When Ru2Pt [I4/mmm] is calculated with r2SCAN, the second-order elastic constant C11 is 624 GPa, the second-order elastic constant C12 is 104 GPa, the second-order elastic constant C13 is 201 GPa, the second-order elastic constant C33 is 495 GPa, the second-order elastic constant C44 is 176 GPa and the second-order elastic constant C66 is 142 GPa.

When ordered Y2BiTe0.5Se0.5 [P2/m] is calculated with r2SCAN+rVV10, the second-order elastic constant C44 is 57.5 GPa, the second-order elastic constant C55 is 57.2 GPa, the second-order elastic constant C66 is 41.3 GPa, the second-order elastic constant C15 is -23.6 GPa, the second-order elastic constant C25 is 23.1 GPa and the second-order elastic constant C35 is 0.4 GPa.

We ran r2SCAN on Ru2ZnB [Cmcm] and found that its second-order elastic constant C44 is 139 GPa, its second-order elastic constant C55 is 103 GPa and its second-order elastic constant C66 is 137 GPa.

We ran r2SCAN on MgIrSi [Pnma] and found that its second-order elastic constant C44 is 56.1 GPa, its second-order elastic constant C55 is 79.3 GPa and its second-order elastic constant C66 is 57.7 GPa.

We ran r2SCAN on strontium thiogallate (SrGa2S4) [I422] and found that its second-order elastic constant C11 is 59.2 GPa, its second-order elastic constant C12 is 23.6 GPa, its second-order elastic constant C13 is 18.7 GPa, its second-order elastic constant C33 is 122 GPa, its second-order elastic constant C44 is 23.8 GPa and its second-order elastic constant C66 is 20.3 GPa.

We ran r2SCAN+rVV10 on C6H6As2Cl4N2 [P-1] and found that its second-order elastic constant C45 is 0.1 GPa, its second-order elastic constant C46 is 0.8 GPa and its second-order elastic constant C56 is -1.7 GPa.

When La2Fe2Ge2C [C2/m] is calculated with r2SCAN, the second-order elastic constant C46 is 5.9 GPa.

We ran r2SCAN+rVV10 on ordered Hf0.5Zr0.5Se3 [Pm] and found that its second-order elastic constant C46 is 0.6 GPa.